Calculated properties

PBEsol on HSE06 geometries run on monoclinic HfO2 (P21/c), Mg on Hf's site next to Nb on Hf's site, charge 0, spin 1/2, about C1 symmetry, nucleus: O with 3 Hf at 2.03 to 2.16 Å, 2.88 Å from the atom with the most spin (remark: this charge is never the stable one) finished: ¹⁷O isotropic hyperfine coupling constant = -3.05 MHz, ¹⁷O dipolar hyperfine coupling T (A∥ = a_iso + 2T) = -7.76 MHz, nuclear quadrupole coupling constant of ¹⁷O = -0.92 MHz, site spin magnetisation (Voronoi-cell integration) = 0.048 electrons
PBEsol on HSE06 geometries run on corundum (aluminum oxide), technetium atom occupying an aluminum lattice site, charge 0, spin 1, about C1 symmetry, nucleus: O with 3 Al at 1.84 to 2.01 Å and 1 Tc at 2.05 Å, 2.05 Å from the atom with the most spin finished: ¹⁷O isotropic hyperfine coupling constant = -1.32 MHz, ¹⁷O dipolar hyperfine coupling T (A∥ = a_iso + 2T) = -3.09 MHz, nuclear quadrupole coupling constant of ¹⁷O = 2.45 MHz, site spin magnetisation (Voronoi-cell integration) = 0.040 electrons
r²SCAN on HSE06 geometries run on monoclinic zirconium dioxide (P2_1/c, monoclinic), platinum atom occupying a zirconium lattice site, charge +1, spin 1/2, about C1 symmetry, nucleus: O with 1 Pt at 1.96 Å and 2 Zr at 2.06 to 2.18 Å, 2.71 Å from the atom with the most spin (remark: in a test radical the isotropic part was over 25% off the all-electron value) finished: ¹⁷O isotropic hyperfine coupling constant = -5.70 MHz, ¹⁷O dipolar hyperfine coupling T (A∥ = a_iso + 2T) = -6.96 MHz
DFT-HSE06 run on ordered Hf0.5Zr0.5O2 (Pc, monoclinic), tungsten atom occupying a hafnium lattice site, polar orthorhombic phase, Hf and Zr in alternate (001) planes, charge +1, spin 1/2, about C1 symmetry, nucleus: O with 1 W at 2.00 Å, 2 Zr at 2.16 to 2.27 Å and 1 Hf at 2.37 Å, 2.0 Å from the atom with the most spin finished: ¹⁷O isotropic hyperfine coupling constant = 2.01 MHz, ¹⁷O dipolar hyperfine coupling T (A∥ = a_iso + 2T) = -4.25 MHz, nuclear quadrupole coupling constant of ¹⁷O = -2.77 MHz, asymmetry parameter of the electric-field-gradient (EFG) tensor = 0.83, site spin magnetisation (Voronoi-cell integration) = 0.025 electrons, p-orbital spin population in the atom's PAW sphere = 0.002 electrons